Co at the Σ11 (113)[1-10] symmetric tilt grain boundary in fcc Cu, 1.18 solute atoms per nm²
functional: DFT (r2SCAN)
remark: this method missed its lab check; the solute's site lies off the boundary plane
segregation energy from its most stable site in bulk Cu (negative if bound) (most stable site): 0.00 eV